Calculated properties

crystal	system	theory	remark	NQCC C_Q for Ga-71 [MHz]
amorphous InGaZnO4 of low density (5.24 g/cm³)	Ga atom (bonded to 4 O; 2.70 Å from the defect) at interstitial H (charge +1; as a hydroxyl; nearest metals Ga at 2.4 Å, Zn at 2.5 Å, Ga at 2.7 Å, Ga at 3.4 Å and Zn at 3.5 Å)	LAK on r2SCAN geometries	such values missed their lab check; a learned potential made the glass	-26.7